gas-phase dissociative electron attachment e⁻ + Ru(chd)(CO) → Ru(CO)⁻ + chd, chd: 1,3-cyclohexadiene | r²SCAN-D4//ωB97X-D3(BJ) (remark: not checked against measurements) | 0 K thermochemical limit for the reaction 1.52 eV
BuPO3H2 adsorbed on Si(100)-(2×1), with one OH and one H on each dimer, and every OH on the same side of the row, non-dissociative adsorption, θ = 0.42 nm⁻² | RPBE-D3//r²SCAN+rVV10 (remark: not checked against measurements) | adsorption energy (negative if bound) -0.99 eV